Computed values

Rh self-diffusion along the Σ3 (112)[1-10] symmetric tilt grain boundary in fcc Rh
functional: RPBE
remark: the same calculation in r2SCAN missed its lab check
activation energy including any defect formation (along [1-10]): 2.26 eV
activation energy including any defect formation (along [11-1]): 2.06 eV
activation energy in the easiest direction minus the bulk's: -1.38 eV

Cu self-diffusion along the Σ5 (001) twist grain boundary in fcc Cu
functional: r2SCAN
remark: this method missed its lab check
activation energy including any defect formation (along [310]): 0.81 eV
activation energy including any defect formation (along [-130]): 0.83 eV
activation energy in the easiest direction minus the bulk's: -1.15 eV